Calculated properties

DFT (PBEsol) run on alpha-MoB2 [P6/mmm], C substituting for B, 1 in 16 finished: density of states within about 0.4 eV of the Fermi level = 0.460 states/eV per atom
HISS run on LaPt2Zn2 [I4/mmm], (100) surface, 8.0 Å film (remark: doubtful: it includes the strain energy of another functional's geometry) finished: surface energy = 1.27 J/m2
HSE06 hybrid DFT run on rhombohedral Li2KAsBr6 [R-3, rhombohedral], (11-20) surface plane, d_slab = 10.0 Å finished: ionization potential = 7.24 eV
Stillinger-Weber (force field) run on monoclinic ordered Cd0.4Hg0.6Se0.4Te0.2S0.4 [Pm, monoclinic] finished: volume = 27.8 Å³/atom
DFT (PBEsol) run on hexagonal SnZnBa [P63/mmc, hexagonal], (11-20) surface plane, d_slab = 7.0 Å finished: surface energy = 0.80 J/m2
Stillinger-Weber (force field) run on rhombohedral ordered Hg0.4Zn0.6Se0.2Te0.8 [R3m, rhombohedral] (remark: without LO-TO splitting) finished: highest zone-center phonon = 290 cm-1
PET-MAD-S 1.6+D3(BJ) (machine-learned potential) run on monoclinic SnCd3K2P4 [Cm, monoclinic] (remark: without LO-TO splitting) finished: highest zone-center phonon = 314 cm-1
r2SCAN meta-GGA run on monoclinic ordered AgAlSe1.5S0.5 [C2, monoclinic] (remark: doubtful) finished: hole mass (harmonic mean over directions) = 0.592 m_e
DFT (PBEsol) run on orthorhombic NiInO3 [Pnma, orthorhombic], (0 0 1) surface plane, d_slab = 10.2 Å finished: magnetic moment = 0.07 μB/atom
SG4 run on cubic IrPTe [P213, cubic], (0 0 1) surface plane, d_slab = 6.0 Å (remark: doubtful: it includes the strain energy of another functional's geometry) finished: surface energy = 1.26 J/m2
HISS run on FeNi6 [R-3], (10-11) surface, 8.2 Å film finished: magnetic moment = 1.20 μB/atom
r2SCAN meta-GGA run on MoO2Cl2, F substituting for O (site 2 of 2) in a sheet, 1 in 8 finished: ionization potential = 6.70 eV
DFT (PBEsol) run on tetragonal AlCo2Si [P4/mmm, tetragonal] (remark: without LO-TO splitting) finished: highest zone-center phonon = 404 cm-1
SCAN run on rhombohedral RbICl6 [R-3m, rhombohedral] (remark: doubtful) finished: electron effective mass = 0.62 m_e
DFT (PBEsol) run on cubic SnO2 [Fd-3m, cubic], (0 0 1) surface plane, d_slab = 4.5 Å finished: electron affinity = 5.08 eV [measured: SnO2 (P42/mnm): electron affinity 4.8 eV]
r2SCAN meta-GGA run on trigonal AlCu4 [P-3m1, trigonal], (10-10) surface plane, d_slab = 9.1 Å finished: density of states within about 0.2 eV of the Fermi level = 0.309 states/eV per atom
HSE06 hybrid DFT run on trigonal Na2SO3 [P-3, trigonal], F_{O} defect, 1 of 18 replaced finished: lattice constant a = 5.485 Å, lattice constant c = 6.198 Å, mean distance from the doped site to its nearest neighbour = 2.129 Å, change in volume per atom = 1.703 %
r²SCAN+rVV10 run on trigonal PtSSe [P-3m1, trigonal], 2D form, 2 monolayers finished: ionization potential = 6.27 eV
DFT (PBEsol) run on monoclinic Pt2BaSb2 [C2/m, monoclinic], (1 1 0) surface plane, d_slab = 19.1 Å finished: density of states within about 0.2 eV of the Fermi level = 0.512 states/eV per atom
r2SCAN meta-GGA run on Fe6B2Si [Immm], neutral Fe vacancy (3-fold site), 36-atom cell, from the pure elements (remark: doubtful: it includes the strain energy of another functional's geometry) finished: formation energy = 1.38 eV
r²SCAN-L run on trigonal ordered In0.25Al0.75As [P3m1, trigonal], Al_{In} (q = 0) defect, supercell size: 32 atoms, reference: pure elements finished: formation energy = -0.71 eV
PET-OMat-S (machine-learned potential) run on ZrTi2V2N5 [I4/mmm] finished: lowest optical phonon at the zone centre (negative if imaginary) = 110.4 cm⁻¹
r2SCAN meta-GGA run on Pb4GeTe5 [R-3m] finished: calculated smallest direct gap = 0.890 eV
GAM run on rhombohedral ZnRh2Sr [R-3m, rhombohedral], (10-10) surface plane, d_slab = 7.6 Å (remark: doubtful: it includes the strain energy of another functional's geometry) finished: surface energy = 0.97 J/m2